compound; symmetry; case; functional; remark; result
B1 zirconium mononitride; -; under +6.75% shear between [001] and [110]; MACE-MPA-0 (machine-learned potential); without LO-TO splitting; maximum zone-center phonon frequency (no LO-TO splitting) 414 cm^-1
orthorhombic Mg3ZnO4; Pmmm, orthorhombic; pressurized to 12 GPa; rigid-ion Morse (force field); -; volume per atom 8.9 A^3/atom
cubic ZrZnCoAl; F-43m, cubic; -; DFT-PBEsol; without LO-TO splitting; maximum zone-center phonon frequency (no LO-TO splitting) 275 cm^-1
orthorhombic AuS2Cl; C2221, orthorhombic; at the lattice parameters of AuS2Br; BEEF-vdW; -; lowest optical-branch frequency at the BZ center (negative for an imaginary mode) 37.81 cm^-1
orthorhombic RbCsNa2SeS; Imm2, orthorhombic; -; EV93; -; "mean electronic dielectric constant ε∞ 3.563; isotropically averaged refractive index n(λ → ∞) 1.888"
orthorhombic Mg2OS; Pmmn, orthorhombic; biaxially strained by +0.8% in the (001) plane; DFT-r2SCAN; -; "longest S–neighbour distance in the first coordination sphere 2.810 angstrom; strain perpendicular to the (001) plane -0.498 %"
orthorhombic CaMgSi3; Pmn21, orthorhombic; -; PET-MAD-S 1.6 (machine-learned potential); -; K0 52 GPa
hexagonal LaPdSi; P-6m2, hexagonal; uniaxial [1-100] strain of -2.4%; PET-MAD-S 1.6 (machine-learned potential); -; volume per atom 22.2 A^3/atom
trigonal Hg6SSe5; P3m1, trigonal; -; PET-OMat-S (machine-learned potential); -; K0 41 GPa
orthorhombic Nb4C3N; Cmmm, orthorhombic; -; DFT-PBEsol; -; volume per atom 10.9 A^3/atom
orthorhombic NbAsS; Immm, orthorhombic; -; DFT-r2SCAN; -; volume per atom 17.6 A^3/atom
rhombohedral Zr2Ti2C3; R-3m, rhombohedral; -; DFT-r2SCAN; -; "mass density 5.588 g/cc; ⟨dNN⟩ 2.190 angstrom; unit-cell parameter a 3.248 angstrom; c lattice constant 30.66 angstrom; mean Ti-site bond distance (CN = 3) 2.111 angstrom"
tetragonal Mg2CdZnS4; P-4m2, tetragonal; -; DFT-PBEsol; -; formation energy per atom -1.07 eV per atom
monoclinic HgZn2Te3; C2, monoclinic; -; PET-OMat-S (machine-learned potential); without LO-TO splitting; maximum zone-center phonon frequency (no LO-TO splitting) 181 cm^-1
AlSiTe; R-3m; -; r2SCAN+rVV10; -; formation energy per atom -0.29 eV per atom
rhombohedral MgBe3S2Te2; R3m, rhombohedral; -; DFT-PBEsol; doubtful; static dielectric constant 9.8